Compound; Symmetry; System; Functional; Remark; Result
WN; Pm-3m, no. 221; Re impurity, chemical potentials bounded by the elemental phases or spontaneous vacancy formation, competing compounds not considered; RPBE on r2SCAN geometries; not checked against measurements; "W-rich equilibrium activation enthalpy of interstitial diffusion, with its most stable site as the zero of energy 5.92 eV; N-rich equilibrium activation enthalpy of interstitial diffusion, with its most stable site as the zero of energy 6.39 eV"
ZrB2; P6/mmm, no. 191; Nb impurity, chemical potentials bounded by the elemental phases or spontaneous vacancy formation, competing compounds not considered; PBEsol on r2SCAN geometries; "not checked against measurements; may not be converged with the cell's size; this route is in doubt"; "Zr-rich equilibrium activation enthalpy of interstitial diffusion, with its most stable site as the zero of energy 13.79 eV; B-rich equilibrium activation enthalpy of interstitial diffusion, with its most stable site as the zero of energy 17.04 eV"